First-principles data

Rb5Ti4O6F9 (C2/m) | HSE | E_form -3.14 eV atom⁻¹
Li3Ag2AuGa4Al2O12 (C2/m), Zn on Ga's site | the study of a defect (r2SCAN, against HSE06's band edges) | defect formation energy for a midgap Fermi level, minimized over the allowed atomic chemical potentials -0.22 eV
KMn3Sb4(0001) surface (#164) | r²SCAN | workfunction 1.63 eV
CuO2 (P21/c) | r2SCAN+U+rVV10 | mass density 5.43 g cm⁻³ | formation energy with respect to competing phases 138 meV atom⁻¹